Calculated properties

α-cristobalite SiO2(101) with 4.9 single silanols per nm², C atom (in C4H11HfO2; bonded to 2 H, O and C; one of 2 alike) of the adsorbed product of the step O-Hf(OEt)3* → O-HfH(OEt)2* + MeCH=O (earlier: Hf(OEt)4 monomer binds at O-H and loses OEt as EtOH), coverage 0.61 per nm² by r2SCAN+rVV10 (remark: the product may have lower forms) -> d(C–H) 1.10 angstrom, d(C–O) 1.40 angstrom, d_C-C 1.52 angstrom, z coordinate relative to the highest non-hydrogen atom of the slab without adsorbate 3.5 angstrom
gas-phase reaction Ta((CH3)3CN)(N(CH3)2)3 + SiH4 → Ta((CH3)3CNH)(N(CH3)2)3(SiH3) by ωB97M-V//ωB97X-D3(BJ) (remark: not checked against measurements) -> activation enthalpy at 298 K relative to the separated reactants on the singlet surface 121.4 kJ mol⁻¹
Si(110) surface with each topmost Si atom bonded to one H atom, etch step H2O2(g) → H2O (near the surface, with no covalent bond to it) + O (on the site's own Si and its neighbour Si), with the surface's Si-Si (the named bond) parted (the first reaction of H2O2 near the Si-Si chain bond of (*Si)(*SiH)2SiF), supercell cross-section 1.25 nm² by r2SCAN+rVV10 -> TS bond distance of the O–O bond cleaved in the reaction 1.75 angstrom, TS imaginary frequency (lower bound) 489 cm-1
amorphous oxide with a metal composition of In:Ga:Zn = 1:1:2, 11 non-hydroxyl O atoms (those within 4 Å of the defect) at interstitial H (charge -1; as a hydroxyl; nearest metals Zn at 2.5 Å, Ga at 2.5 Å, Zn at 2.6 Å, Ga at 2.7 Å and Zn at 2.8 Å) by r2SCAN meta-GGA (remark: not checked against measurements; a learned potential made the glass; metals trap two of the electrons, and in HSE06 such forms are almost never as stable as charge +1; includes a lasting rearrangement of the glass; without the cell's charged background, about 0.2 eV higher per unit of positive charge) -> average O 1s XPS binding-energy shift (initial-state approximation, referenced to the same atoms without the defect) -0.07 eV